DFT results

Cu2AgAl3S6 [C2] was studied in r²SCAN, where its static εr equals 7.9.
Zn4S3Se [P-4m2] (at 8 GPa) was studied in GGA-PBEsol, where its static εr equals 8.5.
Within DFT-LDA, RbCN [Pmmn] (on the lattice of KCN) is found to have a static εr of 3.8.
HgMg3S3Se [R3m] was studied in GGA-PBEsol (remark: doubtful), where its static εr equals 9.4.
Within GGA-PBEsol, Fr2PdH6 [Fm-3m] (at 4 GPa) is found to have a static εr of 5.5.
CaMg2S3 [Immm] was studied in GGA-PBEsol, where its static εr equals 16.7.
LuSbO4 [Cmmm] was studied in GGA-PBEsol (remark: doubtful), where its static εr equals 13.5.
Within r²SCAN, AgZnVO4 [I-4] is found to have a static εr of 8.0.